Calculated properties

SevenNet-0 (machine-learned potential) predicts that wurtzite BeTe has an elastic constant C44 of 15.17 GPa.